Calculated properties

PET-OMAD-S (machine-learned potential) run on Nb2MoRu3Si3 (space group Amm2) (remark: without LO-TO splitting) finished: highest zone-center phonon frequency = 441 cm-1